First-principles data

Pb3SrCs4F12 (Im-3m, #229)
functional: r2SCAN
distance to the next valence band: 1.41 eV

Rh3Gd7 (P63mc, #186)
functional: r2SCAN
nearest neighbours (Gd–Rh): 2.80 Å

ScRu3C (Pm-3m)
functional: r2SCAN
remark: metallic, and in good metals electrons carry most of the heat
electronic thermal conductivity by Wiedemann Franz at 300 K: 52 W/(m K)
bulk over shear modulus: 1.67
longitudinal sound speed: 7.13 km/s
transverse sound speed: 4.11 km/s
mean sound speed: 4.56 km/s
Debye temperature: 573 K
minimum lattice thermal conductivity: 1.5 W/(m K)

CrInF3 (P-1, #2)
functional: r²SCAN+U+rVV10
largest spin moment within a sphere: 2.84 μB

Au2Cu4Pt (I4/mmm, #139)
functional: r2SCAN
interband ε2 (0.5 eV): 88
interband ε2 (0.75 eV): 59
interband ε2 (1 eV): 29
interband ε2 (1.25 eV): 26
interband ε2 (1.5 eV): 20
interband ε2 (2 eV): 14

Ac2LaCs3O6 (C2/m, #12)
functional: r²SCAN+SOC
valence spin splitting: 0.00 meV
valence spin splitting coefficient α: 0.00 eV Å
conduction spin splitting: 0.00 meV
conduction spin splitting coefficient α: 0.00 eV Å

Zn3Au2Ca3 (Cmcm, #63)
functional: r2SCAN
mean Bader charge (Ca): 1.38 e
mean Bader charge (Au): -1.44 e
mean Bader charge (Zn): -0.42 e

Ni2NdSi2 (I4/mmm, #139)
functional: r2SCAN
mean Bader basin volume (Nd): 18.0 Å³
mean Bader basin volume (Ni): 14.0 Å³
mean Bader basin volume (Si): 16.0 Å³